{"formula": "Na-Sc codoped zincblende ZnO with 4.17% and 4.17% of the cations replaced, respectively", "case": "stress-free, one quasi-random Zn44Na2Sc2O48 cell", "xc": "r2SCAN+rVV10", "mean atomic charge of Zn from Bader analysis [e]": 1.28, "mean atomic charge of Sc from Bader analysis [e]": 2.01, "mean atomic charge of Na from Bader analysis [e]": 0.85, "mean atomic charge of O from Bader analysis [e]": -1.29}
{"formula": "Na and Y co-doped wurtzite ZnO (4.17% and 4.17% of cation sites, respectively)", "case": "stress-free, one quasi-random Zn44Na2Y2O48 cell", "xc": "r2SCAN+rVV10", "mean atomic charge of Zn from Bader analysis [e]": 1.28, "mean atomic charge of Na from Bader analysis [e]": 0.86, "mean atomic charge of Y from Bader analysis [e]": 2.16, "mean atomic charge of O from Bader analysis [e]": -1.30}
{"formula": "w-ZnO:Ca with Ca at 16.7% of cation sites", "case": "stress-free, one quasi-random Zn40Ca8O48 cell", "xc": "r2SCAN+rVV10", "mean atomic charge of Zn from Bader analysis [e]": 1.27, "mean atomic charge of Ca from Bader analysis [e]": 1.54, "mean atomic charge of O from Bader analysis [e]": -1.32}
{"formula": "t-Hf0.5Zr0.5O2:Zn (P42/nmc) with 3.12% Zn on the cation sublattice and 1.56% charge-compensating V_O on the O sublattice", "case": "clamped to the polar phase's (111) plane at 0% biaxial strain, in its own lowest orientation, one quasi-random Zr16Hf15ZnO63 cell", "xc": "r2SCAN+rVV10", "mean atomic charge of Zn from Bader analysis [e]": 1.36, "mean atomic charge of Hf from Bader analysis [e]": 2.73, "mean atomic charge of Zr from Bader analysis [e]": 2.70, "mean atomic charge of O from Bader analysis [e]": -1.36}
{"formula": "B3-type ZnO with Mg at 8.33% cation-site occupancy", "case": "stress-free, one quasi-random Zn44Mg4O48 cell", "xc": "r2SCAN+rVV10", "mean atomic charge of Zn from Bader analysis [e]": 1.28, "mean atomic charge of Mg from Bader analysis [e]": 1.73, "mean atomic charge of O from Bader analysis [e]": -1.32}
{"formula": "w-ZnO:Be with Be at 8.33% of cation sites", "case": "(0001) film at -1% biaxial strain, one quasi-random Zn44Be4O48 cell", "xc": "r2SCAN+rVV10", "mean atomic charge of Zn from Bader analysis [e]": 1.29, "mean atomic charge of Be from Bader analysis [e]": 1.76, "mean atomic charge of O from Bader analysis [e]": -1.33}
{"formula": "zinc and molybdenum co-doped ZrO2, monoclinic P21/c polymorph, 3.12% and 3.12% of cation sites respectively", "case": "stress-free, one quasi-random Zr30ZnMoO64 cell", "xc": "r2SCAN+rVV10", "mean atomic charge of Zn from Bader analysis [e]": 1.42, "mean atomic charge of Zr from Bader analysis [e]": 2.68, "mean atomic charge of Mo from Bader analysis [e]": 2.84, "mean atomic charge of O from Bader analysis [e]": -1.32}
{"formula": "In-doped wurtzite ZnO with In on 4.17% of cation sites and charge-compensating vacancies on 2.08% of cation sites", "case": "stress-free, one quasi-random Zn45In2O48 cell", "xc": "r2SCAN+rVV10", "mean atomic charge of Zn from Bader analysis [e]": 1.29, "mean atomic charge of In from Bader analysis [e]": 1.86, "mean atomic charge of O from Bader analysis [e]": -1.29}
{"formula": "ZnO in the B4 (wurtzite) structure", "case": "(0001) film at +3% biaxial strain", "xc": "r2SCAN+rVV10", "mean atomic charge of Zn from Bader analysis [e]": 1.29, "mean atomic charge of O from Bader analysis [e]": -1.29}
{"formula": "layered hexagonal (held flat) ZnO with Cd on 25% of the cation sites", "case": "stress-free, one quasi-random Zn36Cd12O48 cell", "xc": "r2SCAN+rVV10", "mean atomic charge of Zn from Bader analysis [e]": 1.30, "mean atomic charge of Cd from Bader analysis [e]": 1.23, "mean atomic charge of O from Bader analysis [e]": -1.29}
{"formula": "w-ZnO:Mg with Mg at 50% of cation sites", "case": "(0001) film at +1% biaxial strain, one quasi-random Zn24Mg24O48 cell", "xc": "r2SCAN+rVV10", "mean atomic charge of Zn from Bader analysis [e]": 1.27, "mean atomic charge of Mg from Bader analysis [e]": 1.73, "mean atomic charge of O from Bader analysis [e]": -1.50}
{"formula": "h-BN-like ZnO with 4.17% Ca substitution on the cation sublattice, layers constrained to be planar", "case": "stress-free, one quasi-random Zn46Ca2O48 cell", "xc": "r2SCAN+rVV10", "mean atomic charge of Zn from Bader analysis [e]": 1.31, "mean atomic charge of Ca from Bader analysis [e]": 1.52, "mean atomic charge of O from Bader analysis [e]": -1.32}
{"formula": "w-ZnO:Mg with Mg at 16.7% of cation sites", "case": "(0001) film at +1% biaxial strain, one quasi-random Zn40Mg8O48 cell", "xc": "r2SCAN+rVV10", "mean atomic charge of Zn from Bader analysis [e]": 1.28, "mean atomic charge of Mg from Bader analysis [e]": 1.74, "mean atomic charge of O from Bader analysis [e]": -1.36}
{"formula": "Zn-substituted polar orthorhombic ZrO2 with Zn on 6.25% of cation sites and 3.12% of the O sites vacant to compensate it", "case": "stress-free, one quasi-random Zr30Zn2O62 cell", "xc": "r2SCAN+rVV10", "mean atomic charge of Zn from Bader analysis [e]": 1.38, "mean atomic charge of Zr from Bader analysis [e]": 2.68, "mean atomic charge of O from Bader analysis [e]": -1.34}
{"formula": "B3-type ZnO with Be at 33.3% cation-site occupancy", "case": "stress-free, one quasi-random Zn32Be16O48 cell", "xc": "r2SCAN+rVV10", "mean atomic charge of Zn from Bader analysis [e]": 1.28, "mean atomic charge of Be from Bader analysis [e]": 1.76, "mean atomic charge of O from Bader analysis [e]": -1.44}
{"formula": "w-ZnO:Be with Be at 8.33% of cation sites", "case": "stress-free, one quasi-random Zn44Be4O48 cell", "xc": "r2SCAN+rVV10", "mean atomic charge of Zn from Bader analysis [e]": 1.29, "mean atomic charge of Be from Bader analysis [e]": 1.77, "mean atomic charge of O from Bader analysis [e]": -1.33}
{"formula": "h-BN-like Zn0.67Mg0.33O with 8.33% Y and 4.17% compensating vacancies on the cation sublattice, constrained to be planar", "case": "stress-free, one quasi-random Zn26Mg16Y4O48 cell", "xc": "r2SCAN+rVV10", "mean atomic charge of Zn from Bader analysis [e]": 1.30, "mean atomic charge of Mg from Bader analysis [e]": 1.74, "mean atomic charge of Y from Bader analysis [e]": 2.15, "mean atomic charge of O from Bader analysis [e]": -1.46}
{"formula": "wurtzite ZnO with Ti on 4.17% of the cation sites and compensating vacancies on 4.17% of the cation sites", "case": "stress-free, one quasi-random Zn44Ti2O48 cell", "xc": "r2SCAN+rVV10", "mean atomic charge of Zn from Bader analysis [e]": 1.29, "mean atomic charge of Ti from Bader analysis [e]": 2.21, "mean atomic charge of O from Bader analysis [e]": -1.28}
{"formula": "B3-type ZnO with Ca at 8.33% cation-site occupancy", "case": "stress-free, one quasi-random Zn44Ca4O48 cell", "xc": "r2SCAN+rVV10", "mean atomic charge of Zn from Bader analysis [e]": 1.27, "mean atomic charge of Ca from Bader analysis [e]": 1.53, "mean atomic charge of O from Bader analysis [e]": -1.29}
{"formula": "a random zinc-blende ZnSe0.75S0.25 alloy", "xc": "r2SCAN meta-GGA", "average net atomic charge of Zn from Bader analysis [e]": 0.87, "average net atomic charge of Se from Bader analysis [e]": -0.84, "average net atomic charge of S from Bader analysis [e]": -0.96}
{"formula": "w-ZnO:Mg with Mg at 25% of cation sites", "case": "stress-free, one quasi-random Zn36Mg12O48 cell", "xc": "r2SCAN+rVV10", "mean atomic charge of Zn from Bader analysis [e]": 1.28, "mean atomic charge of Mg from Bader analysis [e]": 1.73, "mean atomic charge of O from Bader analysis [e]": -1.39}
{"formula": "w-ZnO:Mg with Mg at 41.7% of cation sites", "case": "stress-free, one quasi-random Zn28Mg20O48 cell", "xc": "r2SCAN+rVV10", "mean atomic charge of Zn from Bader analysis [e]": 1.27, "mean atomic charge of Mg from Bader analysis [e]": 1.73, "mean atomic charge of O from Bader analysis [e]": -1.47}
{"formula": "wurtzite ZnO with Mn on 8.33% of the cation sites", "case": "stress-free, one quasi-random Zn44Mn4O48 cell", "xc": "r2SCAN+rVV10", "mean atomic charge of Zn from Bader analysis [e]": 1.29, "mean atomic charge of Mn from Bader analysis [e]": 1.43, "mean atomic charge of O from Bader analysis [e]": -1.30}
{"formula": "Si-doped wurtzite ZnO with Si on 4.17% of cation sites and charge-compensating vacancies on 4.17% of cation sites", "case": "stress-free, one quasi-random Zn44Si2O48 cell", "xc": "r2SCAN+rVV10", "mean atomic charge of Zn from Bader analysis [e]": 1.29, "mean atomic charge of Si from Bader analysis [e]": 3.30, "mean atomic charge of O from Bader analysis [e]": -1.32}